Computed values

- rhombohedral perovskite BiAlO₃, ε_[112̄0] = -1.2%, uniaxial: HSE06 calculated smallest direct gap 4.128 eV, energy relative to the unstrained cell 1.104 meV/atom, uniaxial stress, positive in tension -2.476 GPa
- monoclinic Na₂Li₂MgZnTe₄ [Cm, no. 8], ε_[010] = +2.4%, uniaxial: HSE06 calculated smallest direct gap 1.923 eV, hole mass (harmonic mean over directions) 0.547 m_e, energy relative to the unstrained cell 2.072 meV/atom, uniaxial stress, positive in tension 1.006 GPa
- KYSiSe2S2 [P21]: vdW-DF-cx calculated smallest direct gap 2.462 eV
- rhombohedral MgPb₄S₂Se₃ [R3m, no. 160]: GW (G0W0 from r2SCAN) calculated smallest direct gap 1.936 eV